Computed values

HSE06 run on Tl5BiTe4 (#12) finished: theoretical band gap = 0.7 eV
r²SCAN run on Mg7Pd2Ga2 (#12), (221) face finished: surface energy σ = 0.9 J/m²
r²SCAN+rVV10 run on Y3GaC (#221) finished: bulk modulus K = 86 GPa
r²SCAN+rVV10 run on Ag8Cu8Zn8Sn7TcSe32 (C2) finished: V/N = 24 Å³ per atom
HSE06 run on Zn3BeSe4 (#215) finished: theoretical band gap = 3.0 eV
r²SCAN+D4 run on SiSe (Cmc21) finished: V/N = 25 Å³ per atom
r²SCAN run on La2FeGaO6 (P21/c) finished: V/N = 12 Å³ per atom
r²SCAN run on Mn3Fe9Co (#1) finished: largest atomic magnetic moment = 3.26 μ_B, saturation magnetisation μ_0M_s = 2.13 T, abs(P(EF)) = 28 %